Simulation summary

When the reaction O-H* + Mo(C6H6)2 → O-Mo(C6H6)(C6H6·H)* at a full inhibitor layer of (dimethylamino)trimethylsilane (bound by SiMe3(NMe2) + H* → SiC3H9* + C2H7N; 2.8 per nm²), less one molecule per cell, on amorphous SiO2 with 4.1 OH per nm² (1.45 nm² cell) is calculated with r²SCAN+rVV10 (remark: not checked against measurements; a structure isn't fully relaxed; one patch of a glass that a learned potential made; the slab has a lower form), the apparent activation energy relative to the separated reactants is 1.48 eV, the ΔE_TS = E_TS(with inhibitor) − E_TS(without inhibitor), best site on each surface is 1.47 eV and the ΔE_r for forming the adsorbed products from the non-interacting reactants is 0.01 eV.